First-principles data

[PBEsol ΔSCF on r2SCAN geometries] amorphous Al2O3 capacitor with TiN(001) electrodes, Al atom (bonded to 6 O at 1.84 to 2.18 Å; 4.1 Å into the amorphous Al2O3 from the electrode's outer plane) in a stack (remark: atoms' shifts narrowly missed their lab check; one small model of the interface; the stack has a lower, rebuilt form; the shift's zero is unsure by a few tenths of an eV; the frozen core made Al's shifts 12% off in test molecules): Al 2p peak shift toward higher binding energy from the average position in a-Al2O3 at 3 to 5.5 Å from the metal surface = 0.37 eV, Al 2p BE shift excluding final-state screening, referenced to the mean line of the amorphous Al2O3 region 3 to 5.5 Å from the metal = 0.41 eV, core-hole screening contribution to the Al 2p shift with respect to the average line in the amorphous Al2O3 between 3 and 5.5 Å from the metal = -0.04 eV